Calculated properties

formula	symmetry	system	theory	remark	result	experiment
CsSi	I41/acd	-	DFT (PBEsol)	-	cell length a 11.20 angstrom; unit-cell edge length c 18.21 angstrom; D_calc 3.748 g/cm3; mean nearest-neighbour (NN) spacing 3.063 angstrom; shortest center-to-vertex distance in the Si coordination polyhedron 2.425 angstrom; largest Si–ligand distance in the first coordination shell 2.433 angstrom	-
KCl	Fm-3m	constrained to the RbCl lattice	DFT (PBE)	without LO-TO splitting	highest-frequency Γ mode without LO–TO splitting 80 cm⁻¹	unstrained KCl (NaCl structure, Fm-3m): zone-centre TO phonon 141 cm⁻¹ (300 K, inelastic neutron scattering)
NbNiSi	F-43m	under an applied pressure of 6 GPa	revPBE	without LO-TO splitting	highest-frequency Γ mode without LO–TO splitting 314 cm⁻¹	-
Pb3ZrTi2O9	P-3m1	-	DFT (PBE)	-	lowest zone-centre optic mode frequency (negative when imaginary) -129.9 cm⁻¹	-